First-principles data

Q: What does PBEsol give for Sc$_2$InYN$_4$ in P4mm?
A: The ΔE$_f$ is -1.43 eV per atom.

Task: estimate the PBEsol result for CaRhCu$_4$ in F$\bar{4}$3m.
Answer: frequency of the lowest Γ-point optical mode (negative values denote imaginary frequencies) 101.8 1/cm, electron-phonon interaction constant lambda 0.202 and electronic mean free path at T = 300 K 7.933 nm

Q: What does PET-MAD-S 1.6 (machine-learned potential) give for Zr$_2$Rh$_2$AsP in P$\bar{4}$m2?
A: The mean atomic volume is 18.5 Å³ per atom.

Q: What does r2SCAN-L give for YFCl2 in C2/c?
A: The ΔE$_f$ is -3.12 eV per atom.

Task: estimate the r2SCAN result for BeHgS$_2$ in Cm (ε$_{biax}$ = +1.5% in the (001) plane) (remark: without LO-TO splitting).
Answer: top zone-centre optical mode 541 1/cm

Q: What does vdW-DF3-opt2 give for Pt$_3$InC in Pm$\bar{3}$m?
A: The DOS within ~0.2 eV of E$_F$ is 0.478 states/eV per atom.

Q: What does r2SCAN give for Ti$_2$V$_3$Pd in R$\bar{3}$m?
A: The ΔE$_f$ is -0.17 eV per atom.

Task: estimate the r2SCAN result for In$_3$GaAl$_2$Sb$_6$ in Pmm2.
Answer: a-axis length 4.495 Å, b-axis length 13.48 Å, lattice parameter c 6.362 Å, density 5.162 g/cm3 and nearest-neighbor distance averaged over all atoms 2.721 Å

Q: What does PBEsol give for Ti$_2$NbW$_3$N$_6$ in R3?
A: The elastic constant C$_{33}$ is 844.3 GPa, the elastic constant C$_{44}$ is 286.3 GPa, the polycrystalline Poisson's ratio ν (Hill average) is 0.237, the polycrystalline P-wave velocity is 7.560 km s⁻¹, the transverse wave speed c$_T$ in a polycrystalline solid is 4.439 km s⁻¹ and the Debye temperature derived from elastic moduli is 683.7 K.

Q: What does PBEsol give for RuCu$_4$Al$_5$ in P4/mmm?
A: The elastic constant C$_{33}$ is 221.2 GPa, the elastic constant C$_{44}$ is 106.5 GPa, the polycrystalline Poisson's ratio ν (Hill average) is 0.294, the polycrystalline P-wave velocity is 6.159 km s⁻¹, the transverse wave speed c$_T$ in a polycrystalline solid is 3.325 km s⁻¹ and the Debye temperature derived from elastic moduli is 470.2 K.

Q: What does SG4 give for Hg2SnSiAs4 in I-4 (+2% biaxial strain in the (001) plane, other dimensions held)?
A: The frequency of the lowest Γ-point optical mode (negative values denote imaginary frequencies) is 23.28 1/cm.

Q: What does AM05 give for Ag$_2$Rh$_5$ in I4/mmm (under uniaxial strain of +1% in the [001] direction)?
A: The DOS within ~0.2 eV of E$_F$ is 1.184 states/eV per atom.

Task: estimate the r2SCAN result for AgInSO$_5$ in C2/c.
Answer: a-axis length 7.246 Å, b-axis length 8.997 Å, lattice parameter c 7.270 Å, density 5.217 g/cm3, nearest-neighbor distance averaged over all atoms 1.698 Å and angle between the a and c axes of the conventional cell 115.9 °

Q: What does r2SCAN give for TaRuCu in I4mm?
A: The mean atomic volume is 14.5 Å³ per atom.

Q: What does LDA give for Ta$_3$MoGe$_2$C$_2$ in P3m1?
A: The ΔE$_f$ is -0.47 eV per atom.

Task: estimate the r2SCAN+D3(BJ)-ATM result for Cu$_2$ZnI$_4$ in I$\bar{4}$2m (under uniaxial strain of +1% in the [100] direction).
Answer: elastic strain energy 0.205 meV per atom and stress along the uniaxial loading direction (positive for tension) 0.217 GPa

Task: estimate the HSE06 result for NiMgZn$_5$ in P4/mmm (keeping the NiAgZn$_5$ lattice).
Answer: DOS within ~0.2 eV of E$_F$ 0.299 states/eV per atom

Task: estimate the HSE12s result for CaYSeS in R3m.
Answer: DOS within ~0.2 eV of E$_F$ 0.316 states/eV per atom and avg. Fermi velocity v$_F$ 6.731 10⁵ m/s

Q: What does rVV10 give for AgHS in Aem2 (-1.5% biaxial strain in the (100) plane)?
A: The mean atomic volume is 18.8 Å³ per atom.

Q: What does HSE06 give for Cs$_2$CuAuI$_6$ in I4/mmm?
A: The theoretical minimum vertical band gap is 1.576 eV.

Q: What does PET-MAD-S 1.6 (machine-learned potential) give for magnesium hexafluorostannate (MgSnF$_6$) in Fm$\bar{3}$m?
A: The frequency of the lowest Γ-point optical mode (negative values denote imaginary frequencies) is -56.42 1/cm.

Q: What does r2SCAN+rVV10 give for TaRuAs in F$\bar{4}$3m?
A: The mean atomic volume is 17.4 Å³ per atom.

Q: What does r2SCAN give for MgPb$_4$Se$_2$S$_3$ in Imm2 (remark: doubtful: the cell and its end members may not have kept one structure)?
A: The ΔE$_{mix}$ vs. Immm MgPb$_4$S$_5$ and Immm MgPb$_4$Se$_5$ is 6.406 meV per atom.

Task: estimate the MACE-MPA-0+D3(BJ) (machine-learned potential) result for Sr$_2$Ga$_2$Si$_2$PN$_5$ in P1.
Answer: mean atomic volume 14.1 Å³ per atom

Q: What does GAM give for Li$_3$Ba$_2$SrP$_3$ in R32?
A: The reciprocal of the direction-averaged inverse hole effective mass is 0.200 m0, the VRH shear modulus G is 21.92 GPa, the Young's modulus E in the Hill approximation is 54.26 GPa, the ω$_{max}$(Γ) of the simulation cell is 351.5 1/cm, the polycrystalline Poisson's ratio ν (Hill average) is 0.238 and the polycrystalline P-wave velocity is 4.262 km s⁻¹.

Q: What does HSE06 give for HfRh$_2$Al in Fm$\bar{3}$m (remark: without LO-TO splitting)?
A: The top zone-centre optical mode is 265 1/cm.

Task: estimate the SCAN result for Be4GeSn in R-3m.
Answer: DOS within ~0.2 eV of E$_F$ 0.143 states/eV per atom

Q: What does DD-RSH-CAM give for InSCl in P2$_1$/m?
A: The theoretical minimum vertical band gap is 4.417 eV.

Q: What does PBEsol give for RbHgInBr$_6$ in P312 (keeping the CsHgInBr$_6$ lattice) (remark: doubtful: a control may not isolate what it is meant to, or may not be quite as described)?
A: The theoretical E$_{gap}$ is 2.17 eV.

Q: What does r2SCAN give for AgSi2P3 in Imm2 (remark: without LO-TO splitting)?
A: The top zone-centre optical mode is 530 1/cm.

Task: estimate the LDA result for SrAu5 in F-43m.
Answer: ΔE$_f$ -0.42 eV per atom

Q: What does PET-OMAD-S (machine-learned potential) give for Al$_6$N$_3$PAs$_2$ in P31m?
A: The elastic constant C$_{44}$ is 36.72 GPa, the polycrystalline Poisson's ratio ν (Hill average) is 0.347, the Vickers hardness predicted by an empirical model is 5.501 GPa, the polycrystalline P-wave velocity is 6.747 km s⁻¹, the transverse wave speed c$_T$ in a polycrystalline solid is 3.268 km s⁻¹ and the Debye temperature derived from elastic moduli is 437.5 K.